Simulation summary

## a-In-Zn-O (cation ratio In:Zn = 2:1), Zn atom (bonded to 5 O at 1.97 to 2.24 Å), defect-free, quenched sample 7
r2SCAN with semicore states results
remark: such values missed their lab check; a learned potential made the glass
QCC C_Q for Zn-67: -9.0 MHz

## wz-GaN:Ca,Si with 16.7% Ca and 16.7% Si as percentages of all cation sites, (0001) film at 0% biaxial strain, one quasi-random Ga32Ca8Si8N48 cell, single domain
r2SCAN results
remark: not checked against measurements
elastic constant C11: 279 GPa
elastic constant C12: 120 GPa
elastic constant C13: 96 GPa
elastic constant C33: 282 GPa
elastic constant C44: 77 GPa